Task: estimate the r²SCAN+D4 result for BiAuF8 [No. 2].
Answer: formation energy -1.6 eV per atom

Q: What does DFT-PBE give for Re3P [No. 121]?
A: The formation energy is 0.0 eV per atom.

Q: What does r²SCAN+rVV10 give for zinc-blende MgS?
A: The formation energy is -1.6 eV per atom.
As measured, MgS (Fm-3m) has a formation enthalpy of -346 kJ/mol (298.15 K).

Q: What does r²SCAN+rVV10 give for SrPdTl2 [Cmcm]?
A: The formation energy is -0.5 eV per atom.